[GW (G0W0 from r²SCAN)] HfZrMo4O16 (C2), +0.5% biaxial strain in the (001) plane: calculated E_gap = 4.6 eV
[r²SCANh] Pb3Mg3S2Se4 (Cm): calculated E_gap = 1.9 eV
[hybrid DFT (HSE06)] CaB4O7 (calcium tetraborate) (#63), (001) in-plane biaxial strain of +1.2%: calculated minimum direct energy gap = 8.837 eV
[rVV10] Hg2PdCs2Cl8 (#12): modulus of rigidity (Hill average) = 7.68 GPa, polycrystalline Young's modulus (Hill) = 20.07 GPa, VRH Poisson's ratio = 0.306, isotropic aggregate VP = 2.438 km/s, shear sound speed (polycrystalline) = 1.288 km/s
[HSE06+BSE] CuBC4N4 (copper(I) tetracyanoborate) (#215): binding energy of the first direct exciton = 1.621 eV, optical gap (lowest bright exciton) = 3.366 eV, 589 nm refractive index with excitonic contributions included = 1.925
[MS0] C5H12N2S (#14), P = 2 GPa (remark: doubtful: the result may have an error that comes from the set-up or the analysis): effective mass of electrons = 4.75 m_0
[DFT (LDA)] NiFe7 (#139): V/N = 10 A^3/atom
[hybrid DFT (HSE06)] GaCl2 (gallium dichloride) (#8): calculated E_gap = 4.6 eV
[hybrid DFT (HSE06)] Mn6C2O (#136) (remark: doubtful: the cell isn't fully relaxed): DOS within ~0.4 eV of EF = 0.363 states/eV per atom, spin polarization near EF = -18.82 %, maximum local spin moment = 3.977 μB
[DFT (r2SCAN)] Zn7Cu (#166): DOS within ~0.2 eV of EF = 0.292 states/eV per atom
[TM] ZrNb3Pt8 (Immm): DOS within ~0.4 eV of EF = 0.418 states/eV per atom
[DFT-PBEsol] Pd3Sn (Fm-3m): DOS within ~0.2 eV of EF = 0.421 states/eV per atom, mean magnitude of the group velocity on the Fermi surface = 8.280 10⁵ m/s